Calculated properties

BaAl2TiO6 (R-3) by HSE -> effective mass of electrons 2.26 m0
Ni3Cu3Mo2 (P-6m2), +2.4% shear deformation between [0001] and [11-20] by r²SCAN -> density of states within about 0.2 eV of the Fermi energy 1.243 states/eV per atom, E(ε) − E(0) 1.580 meV atom⁻¹, shear stress 1.714 GPa
Ag3TlZrS4 (P-43m), +1% biaxial strain in the (001) plane by r²SCAN -> hole effective mass m_h* harmonically averaged over directions 0.824 m0, E(ε) − E(0) 0.971 meV atom⁻¹, average in-plane stress (σ_xx + σ_yy)/2 (tensile > 0) 0.605 GPa
Li3Ni7 (C2/m) by DFT-LDA -> net magnetization 0.21 μB/atom
AlPt2Ti (P4/mmm), -1% equibiaxial strain in (001) by r²SCAN -> density of states within about 0.2 eV of the Fermi energy 0.595 states/eV per atom, mean Fermi speed 4.016 10⁵ m/s, E(ε) − E(0) 1.665 meV atom⁻¹, average in-plane stress (σ_xx + σ_yy)/2 (tensile > 0) -1.848 GPa
InGa5P4Sb2 (Pmm2) by TM -> effective mass of electrons 0.09 m0
NaSbV4O12 (P-1), +3% equibiaxial strain in (001) by vdW-DF-cx -> effective mass of electrons 3.05 m0
Cu5Cd2S7 (R3m) by PET-OMat-S (machine-learned potential) -> minimum optical phonon frequency ω_min at the Γ point (imaginary modes negative) 16.79 cm^-1
Cr2W4NbZrN4 (I4mm) by r²SCAN -> density of states within about 0.4 eV of the Fermi energy 0.340 states/eV per atom
Al3MnNi2Y3 (P-62m), -2.25% equibiaxial strain in (0001) by DFT-LDA -> calculated band gap 0.00 eV
CaTi2O4 (Cmcm) by PBEsol+DMFT -> maximum dynamically screened moment of a d shell in the paramagnetic state 0.224 μB, largest instantaneous d-shell moment m_inst 1.335 μB, QP mass enhancement 1.436
Al2Ge2O7 (C2/c) by r²SCAN -> hole effective mass m_h* harmonically averaged over directions 4.687 m0
Na2SrS2 (I4/mmm) by rMGGAC (remark: doubtful) -> effective mass of electrons 0.61 m0
C8H2I4O4 (C2/m), at a pressure of 4.5 GPa by r2SCAN+D3(BJ) -> calculated minimum direct band gap 1.927 eV
PtRu5Nb4 (C2/m) by PET-MAD-S 1.6 (machine-learned potential) -> minimum optical phonon frequency ω_min at the Γ point (imaginary modes negative) 75.81 cm^-1
Bi2Ca4BaO2 (Pmm2) by GGA-PBEsol -> ΔE_f -1.78 eV/atom